Calculated properties

harmonic transition-state theory on optB88-vdW//rev-vdW-DF2 predicts that the reaction Ir(C2H4)2(acac)* → Ir(C2H4)2* + acac* on Ir(211) precovered with 4.4 Al per nm² (1.82 nm² cell, acac: acetylacetonate) (remark: the same calculation in rev-vdW-DF2 missed its lab check on clean surfaces' barriers; an adsorbed state may be short-lived; the barrier may be far too high, as the path may not begin at the reactant's lowest pose; no saddle was found on the path; may be too fast, as any rise to the separated fragments isn't counted) has a log10 k$_{fwd}$ (s⁻¹) at 200 °C of 11.0, a log10 k$_{fwd}$ (s⁻¹) at 300 °C of 11.8 and a log10 k$_{fwd}$ (s⁻¹) at 400 °C of 12.4.
harmonic transition-state theory on r²SCAN+rVV10//rev-vdW-DF2 predicts that the reaction Al(dmap)Cl* → AlCl* + dmap* on Al-terminated Ni2Al3(10-11) (dmap: 1-dimethylamino-2-propoxide) (remark: the same calculation in rev-vdW-DF2 missed its lab check on barriers; DFT didn't follow the whole path) has a log10 k$_{fwd}$ (s⁻¹) at 200 °C of -2.0, a log10 k$_{fwd}$ (s⁻¹) at 300 °C of 0.6, a log10 k$_{fwd}$ (s⁻¹) at 400 °C of 2.4 and a log10 of the reverse rate constant in s⁻¹ at 300 °C, per site at unit coverages of 0.3.
harmonic transition-state theory on rev-vdW-DF2 gives the reaction MoO2(acac)2* → MoO2(CH3C(O)CC(CH3)O)(acac)* + H* on Mo(110) precovered with 4.6 O per nm² (1.75 nm² cell, acac: acetylacetonate) (remark: this method missed its lab check on clean surfaces' barriers; may be too fast, as any rise to the separated fragments isn't counted) a log10 k$_{fwd}$ (s⁻¹) at 200 °C of 7.9, a log10 k$_{fwd}$ (s⁻¹) at 300 °C of 8.8, a log10 k$_{fwd}$ (s⁻¹) at 400 °C of 9.5 and a log10 γ (reaction probability per gas-phase collision with the surface, no blocking by the layer, 300 °C) of 0.0.
harmonic transition-state theory on r²SCAN+rVV10//rev-vdW-DF2 predicts that the reaction Mo((CH3)3CN)2(N(CH3)2)2* → Mo((CH3)3CN)2(N(CH3)2)* + N(CH3)2* on Si-terminated Mo5Si3(110) (remark: the same calculation in rev-vdW-DF2 missed its lab check on barriers; the barrier may be far too high, as the top wasn't joined to the reactant; no saddle, as the path falls straight to the products) has a log10 k$_{fwd}$ (s⁻¹) at 200 °C of 8.4, a log10 k$_{fwd}$ (s⁻¹) at 300 °C of 9.0, a log10 k$_{fwd}$ (s⁻¹) at 400 °C of 9.4, a log10 of the reverse rate constant in s⁻¹ at 300 °C, per site at unit coverages of -2.1 and a log10 of the reactive uptake coefficient per gas-surface collision at T = 300 °C of 0.0.
harmonic transition-state theory on rev-vdW-DF2 gives the migration of the cyclo[C(CHCH$_{3}$)CHCHCHCH] ligand from Rh(cyclo[C(CHCH$_{3}$)CHCHCHCH])(cod)* onto the Rh(211) surface, leaving Rh(cod)* (cod: 1,5-cyclooctadiene) (remark: this method missed its lab check on barriers; a bond is so stretched that an adsorbate may be little more than its pieces; an adsorbate's ring lies on the surface, and has nearly left its metal) a log10 k$_{fwd}$ (s⁻¹) at 200 °C of 9.7, a log10 k$_{fwd}$ (s⁻¹) at 300 °C of 10.1 and a log10 k$_{fwd}$ (s⁻¹) at 400 °C of 10.5.
harmonic transition-state theory on RPBE//rev-vdW-DF2 predicts that the reaction Ru(C6H6)(chd)* → Ru(C6H6)* + chd* on Ru(10-15) precovered with 5.9 NH per nm² (1.69 nm² cell, chd: 1,3-cyclohexadiene) (remark: the layer rearranges into a higher form than its reference, and a lower one may exist; the barrier may be far too high, as the path may not begin at the reactant's lowest pose; the search may have missed a lower arrangement of the layer; DFT didn't follow the whole path; may be too fast, as any rise to the separated fragments isn't counted; the reactant is unbound in this method, so this means little) has a log10 k$_{fwd}$ (s⁻¹) at 200 °C of -1.3, a log10 k$_{fwd}$ (s⁻¹) at 300 °C of 1.2 and a log10 k$_{fwd}$ (s⁻¹) at 400 °C of 2.9.
harmonic transition-state theory on r²SCAN+rVV10//rev-vdW-DF2 predicts that the reaction MoBr4* → MoBr3* + Br* on Si-terminated Mo3Si(110) precovered with 7.4 Cl per nm² (1.35 nm² cell) (remark: the same calculation in rev-vdW-DF2 missed its lab check on clean surfaces' barriers; the layer rearranges into a higher form than its reference, and a lower one may exist; may be too fast, as any rise to the separated fragments isn't counted) has a log10 k$_{fwd}$ (s⁻¹) at 200 °C of 9.8, a log10 k$_{fwd}$ (s⁻¹) at 300 °C of 10.3 and a log10 k$_{fwd}$ (s⁻¹) at 400 °C of 10.6.
harmonic transition-state theory on optB88-vdW//rev-vdW-DF2 gives the reaction AlCl2* → AlCl* + Cl* on Al/Ru-terminated RuAl(110) (remark: the same calculation in rev-vdW-DF2 missed its lab check on barriers) a log10 k$_{fwd}$ (s⁻¹) at 200 °C of 11.0, a log10 k$_{fwd}$ (s⁻¹) at 300 °C of 11.2, a log10 k$_{fwd}$ (s⁻¹) at 400 °C of 11.4 and a log10 of the reverse rate constant in s⁻¹ at 300 °C, per site at unit coverages of 10.4.